Computed values

tetragonal Ti-Ru-Al compound TiRu4Al3 [I4/mmm] by HSE06 -> computed Eg 0.0 eV
Sn8SSe6Te [Cmmm] by r2SCAN -> computed Eg 0.0 eV